{"compound": "Hg2Mg5S7", "space_group": "I-4m2, #119", "method": "r2SCAN", "ΔHf [eV per atom]": -1.25}
{"compound": "CrPt3S8", "space_group": "C2/m", "method": "rev-vdW-DF2", "ΔHf [eV per atom]": -0.51}
{"compound": "HgIn2PbI3Cl", "space_group": "P-1, #2", "system": "P1 order with 47% unlike pairs", "method": "PBEsol", "ΔHf [eV per atom]": -0.63}
{"compound": "Au3PO4", "space_group": "I-42m, #121", "method": "SevenNet-0 (machine-learned potential)", "ΔHf [eV per atom]": -0.63}